DFT results

## substitutional fluorine impurity (F_O) in an amorphous oxide of In and Ga in the atomic ratio 1:1, local environment of the original O: three Ga–O bonds (1.89, 1.92, 2.20 Å), one In–O bond (2.16 Å)
r²SCAN results
remark: a learned potential made the glass; not checked against measurements; one site in one model
ΔE_rxn of O vacancy filling (½F₂ reference, charge 0 → +1, EF = EC, negative when favored): -4.68 eV
ΔE_rxn of O vacancy filling (½F₂ reference, charge +2 → +1, EF = EC, negative when favored): -4.13 eV

## substitutional fluorine impurity (F_O) in amorphous In-Ga-Zn-O of composition In:Ga:Zn = 1:1:2, O site coordinated by two Zn (1.98, 2.13 Å) and two In (2.11, 2.21 Å) in the pristine host
DD-PBE0 results
remark: a learned potential made the glass; not checked against measurements; one site in one model
ΔE_rxn of O vacancy filling (½F₂ reference, charge 0 → +1, EF = EC, negative when favored): -3.86 eV
ΔE_rxn of O vacancy filling (½F₂ reference, charge +2 → +1, EF = EC, negative when favored): -5.43 eV

## substitutional nitrogen impurity (N_O) in an amorphous oxide of Ga and Zn in the atomic ratio 5:1, O site, first coordination shell in the undefected structure: 3 Ga at 1.81, 1.87, 1.96 Å
HSE06 (relaxed in HSE06) results
remark: a learned potential made the glass; not checked against measurements, and a related check on crystals missed; one site in one model
ΔE_rxn of O vacancy filling (½N₂ reference, charge 0 → -1, EF = EC, negative when favored): -0.32 eV
ΔE_rxn of O vacancy filling (½N₂ reference, charge +2 → -1, EF = EC, negative when favored): -2.06 eV

## substitutional fluorine impurity (F_O) in an amorphous oxide of Ga and Zn in the atomic ratio 1:2, first shell of the O site before the defect is introduced: Ga at 1.87 Å, Zn at 1.99, 2.20 and 2.21 Å
HISS results
remark: a learned potential made the glass; not checked against measurements; one site in one model
ΔE_rxn of O vacancy filling (½F₂ reference, charge 0 → +1, EF = EC, negative when favored): -3.79 eV
ΔE_rxn of O vacancy filling (½F₂ reference, charge +2 → +1, EF = EC, negative when favored): -5.75 eV

## N on O's site in amorphous In-Ga oxide (In:Ga = 1:2), mean over sites
HSE06 (relaxed in HSE06) results
remark: a learned potential made the glass; not checked against measurements, and a related check on crystals missed
ΔE_rxn of O vacancy filling (½N₂ reference, charge 0 → -1, EF = EC, negative when favored): -0.18 eV
ΔE_rxn of O vacancy filling (½N₂ reference, charge +2 → -1, EF = EC, negative when favored): -0.63 eV

## substitutional fluorine impurity (F_O) in an amorphous oxide of Ga and Zn in the atomic ratio 1:1, on a threefold-coordinated O site with Ga (1.80, 1.83 Å) and Zn (1.95 Å) neighbors in the pristine host
HISS results
remark: a learned potential made the glass; not checked against measurements; one site in one model
ΔE_rxn of O vacancy filling (½F₂ reference, charge 0 → +1, EF = EC, negative when favored): -3.72 eV
ΔE_rxn of O vacancy filling (½F₂ reference, charge +2 → +1, EF = EC, negative when favored): -5.81 eV

## substitutional fluorine impurity (F_O) in an amorphous oxide of In and Zn in the atomic ratio 5:1, in place of an O atom that was bonded to four In atoms at 2.08, 2.17, 2.28 and 2.29 Å
HSE06 results
remark: a learned potential made the glass; not checked against measurements; one site in one model
ΔE_rxn of O vacancy filling (½F₂ reference, charge +2 → +1, EF = EC, negative when favored): -2.89 eV

## F occupying the oxygen site in a-InGaZnO₄ cooled from the melt at 270 K/ps, averaged over sites
DD-PBE0 results
remark: a learned potential made the glass; not checked against measurements; the sites that gave a value needn't be typical
ΔE_rxn of O vacancy filling (½F₂ reference, charge 0 → +1, EF = EC, negative when favored): -3.98 eV
ΔE_rxn of O vacancy filling (½F₂ reference, charge +2 → +1, EF = EC, negative when favored): -4.90 eV

## substitutional nitrogen impurity (N_O) in an amorphous oxide of In and Zn in the atomic ratio 1:3, in place of an O atom that was bonded to four Zn atoms at 1.92, 1.96, 1.99 and 2.02 Å
HISS results
remark: a learned potential made the glass; not checked against measurements, and a related check on crystals missed; one site in one model
ΔE_rxn of O vacancy filling (½N₂ reference, charge 0 → -1, EF = EC, negative when favored): 0.36 eV
ΔE_rxn of O vacancy filling (½N₂ reference, charge +2 → -1, EF = EC, negative when favored): 0.40 eV

## N on O's site in amorphous In-Zn oxide (In:Zn = 1:5), at an O site originally bonded to Zn at 1.95 Å, Zn at 1.96 Å, Zn at 1.96 Å, Zn at 2.01 Å
r²SCAN results
remark: a learned potential made the glass; not checked against measurements, and a related check on crystals missed; one site in one model
ΔE_rxn of O vacancy filling (½N₂ reference, charge 0 → -1, EF = EC, negative when favored): 0.43 eV
ΔE_rxn of O vacancy filling (½N₂ reference, charge +2 → -1, EF = EC, negative when favored): 1.52 eV

## substitutional fluorine impurity (F_O) in an amorphous oxide of Ga and Zn in the atomic ratio 1:5, on a threefold-coordinated O site with Ga (1.80, 1.82 Å) and Zn (1.96 Å) neighbors in the pristine host
DD-PBE0 results
remark: a learned potential made the glass; not checked against measurements; one site in one model; a lower form of another sort isn't counted
ΔE_rxn of O vacancy filling (½F₂ reference, charge 0 → +1, EF = EC, negative when favored): -2.90 eV
ΔE_rxn of O vacancy filling (½F₂ reference, charge +2 → +1, EF = EC, negative when favored): -5.48 eV

## substitutional chlorine impurity (Cl_O) in amorphous In-Ga-Zn-O of composition In:Ga:Zn = 4:2:3, O site, first coordination shell in the undefected structure: 3 In at 2.05, 2.10, 2.11 Å
HISS results
remark: a learned potential made the glass; not checked against measurements; one site in one model
ΔE_rxn of O vacancy filling (½Cl₂ reference, charge 0 → +1, EF = EC, negative when favored): -1.20 eV
ΔE_rxn of O vacancy filling (½Cl₂ reference, charge +2 → +1, EF = EC, negative when favored): -2.52 eV

## F on O's site in amorphous In-Ga-Zn oxide (In:Ga:Zn = 3:1:1), at an O site originally bonded to Zn at 2.07 Å, In at 2.12 Å, In at 2.16 Å, In at 2.22 Å
DD-PBE0 results
remark: a learned potential made the glass; not checked against measurements; one site in one model
ΔE_rxn of O vacancy filling (½F₂ reference, charge 0 → +1, EF = EC, negative when favored): -4.47 eV
ΔE_rxn of O vacancy filling (½F₂ reference, charge +2 → +1, EF = EC, negative when favored): -5.18 eV

## substitutional fluorine impurity (F_O) in an amorphous oxide of In and Ga in the atomic ratio 2:1, O site, original bond lengths Ga–O 1.85 Å, In–O 2.17 Å, In–O 2.18 Å, Ga–O 2.23 Å
r²SCAN results
remark: a learned potential made the glass; not checked against measurements; one site in one model
ΔE_rxn of O vacancy filling (½F₂ reference, charge 0 → +1, EF = EC, negative when favored): -4.83 eV
ΔE_rxn of O vacancy filling (½F₂ reference, charge +2 → +1, EF = EC, negative when favored): -3.78 eV

## substitutional fluorine impurity (F_O) in an amorphous oxide of In and Zn in the atomic ratio 1:1, O site, original bond lengths Zn–O 1.96 Å, In–O 2.09 Å, In–O 2.14 Å, Zn–O 2.22 Å
HSE06 (relaxed in HSE06) results
remark: a learned potential made the glass; not checked against measurements; one site in one model
ΔE_rxn of O vacancy filling (½F₂ reference, charge 0 → +1, EF = EC, negative when favored): -4.77 eV
ΔE_rxn of O vacancy filling (½F₂ reference, charge +2 → +1, EF = EC, negative when favored): -4.10 eV

## substitutional nitrogen impurity (N_O) in amorphous In-Ga-Zn-O of composition In:Ga:Zn = 2:1:3, site: O, original neighbors: In 2.05 Å, Zn 2.16 Å, In 2.28 Å, In 2.29 Å
r²SCAN results
remark: a learned potential made the glass; not checked against measurements, and a related check on crystals missed; one site in one model
ΔE_rxn of O vacancy filling (½N₂ reference, charge 0 → -1, EF = EC, negative when favored): 1.27 eV
ΔE_rxn of O vacancy filling (½N₂ reference, charge +2 → -1, EF = EC, negative when favored): 2.23 eV

## substitutional nitrogen impurity (N_O) in amorphous In-Ga-Zn-O of composition In:Ga:Zn = 2:3:1, on the oxygen site formerly bound to gallium at 1.91 Å, zinc at 1.95 and 1.98 Å and indium at 2.20 Å
DD-PBE0 results
remark: a learned potential made the glass; not checked against measurements, and a related check on crystals missed; one site in one model
ΔE_rxn of O vacancy filling (½N₂ reference, charge 0 → -1, EF = EC, negative when favored): -0.65 eV
ΔE_rxn of O vacancy filling (½N₂ reference, charge +2 → -1, EF = EC, negative when favored): -2.56 eV

## substitutional fluorine impurity (F_O) in amorphous In-Ga-Zn-O of composition In:Ga:Zn = 3:1:2, at an O site with original Zn–O bonds of 1.96 and 2.05 Å and In–O bonds of 2.11 and 2.31 Å
HSE06 (relaxed in HSE06) results
remark: a learned potential made the glass; not checked against measurements; one site in one model
ΔE_rxn of O vacancy filling (½F₂ reference, charge 0 → +1, EF = EC, negative when favored): -4.74 eV
ΔE_rxn of O vacancy filling (½F₂ reference, charge +2 → +1, EF = EC, negative when favored): -4.20 eV

## substitutional fluorine impurity (F_O) in an amorphous oxide of In and Zn in the atomic ratio 2:1, first shell of the O site before the defect is introduced: Zn at 1.98 Å, In at 2.12, 2.12 and 2.59 Å
HISS results
remark: a learned potential made the glass; not checked against measurements; one site in one model
ΔE_rxn of O vacancy filling (½F₂ reference, charge 0 → +1, EF = EC, negative when favored): -6.09 eV
ΔE_rxn of O vacancy filling (½F₂ reference, charge +2 → +1, EF = EC, negative when favored): -5.04 eV

## substitutional fluorine impurity (F_O) in an amorphous oxide of In and Ga in the atomic ratio 3:1, O site, first coordination shell in the undefected structure: 3 In at 2.14, 2.19, 2.28 Å
DD-PBE0 results
remark: a learned potential made the glass; not checked against measurements; one site in one model
ΔE_rxn of O vacancy filling (½F₂ reference, charge 0 → +1, EF = EC, negative when favored): -4.59 eV
ΔE_rxn of O vacancy filling (½F₂ reference, charge +2 → +1, EF = EC, negative when favored): -4.91 eV

## substitutional chlorine impurity (Cl_O) in amorphous In-Ga-Zn-O of composition In:Ga:Zn = 1:2:1, oxygen site, nearest neighbors in the defect-free cell: Zn 1.99 Å, In 2.16 Å, Ga 2.18 Å, In 2.23 Å
HISS results
remark: a learned potential made the glass; not checked against measurements; one site in one model
ΔE_rxn of O vacancy filling (½Cl₂ reference, charge 0 → +1, EF = EC, negative when favored): -1.60 eV
ΔE_rxn of O vacancy filling (½Cl₂ reference, charge +2 → +1, EF = EC, negative when favored): -2.93 eV

## substitutional chlorine impurity (Cl_O) in an amorphous oxide of In and Zn in the atomic ratio 1:2, at an O site with original bond lengths of 1.92, 1.99 and 2.08 Å (Zn–O) and 2.10 Å (In–O)
HISS results
remark: a learned potential made the glass; not checked against measurements; one site in one model
ΔE_rxn of O vacancy filling (½Cl₂ reference, charge 0 → +1, EF = EC, negative when favored): -1.46 eV
ΔE_rxn of O vacancy filling (½Cl₂ reference, charge +2 → +1, EF = EC, negative when favored): -1.91 eV

## substitutional nitrogen impurity (N_O) in amorphous In-Ga-Zn-O of composition In:Ga:Zn = 2:1:2, on the oxygen site formerly bound to gallium at 1.94 Å, zinc at 1.98 and 1.99 Å and indium at 2.22 Å
DD-PBE0 results
remark: a learned potential made the glass; not checked against measurements, and a related check on crystals missed; one site in one model
ΔE_rxn of O vacancy filling (½N₂ reference, charge 0 → -1, EF = EC, negative when favored): -0.59 eV
ΔE_rxn of O vacancy filling (½N₂ reference, charge +2 → -1, EF = EC, negative when favored): -1.44 eV

## substitutional nitrogen impurity (N_O) in amorphous In-Ga-Zn-O of composition In:Ga:Zn = 2:1:1, on a threefold-coordinated O site with Ga (1.83, 1.88 Å) and In (2.12 Å) neighbors in the pristine host
DD-PBE0 results
remark: a learned potential made the glass; not checked against measurements, and a related check on crystals missed; one site in one model
ΔE_rxn of O vacancy filling (½N₂ reference, charge 0 → -1, EF = EC, negative when favored): -0.31 eV
ΔE_rxn of O vacancy filling (½N₂ reference, charge +2 → -1, EF = EC, negative when favored): -0.44 eV